When orthorhombic barium titanium oxide (Ba₃Ti₂O₇) (Imm2) is calculated with MACE-MPA-0 (machine-learned potential), the mean atomic volume is 14.8 Å³ per atom.
When Co4Ga3Ge (R-3m) is calculated with DFT (r2SCAN), the mean atomic volume is 11.7 Å³ per atom.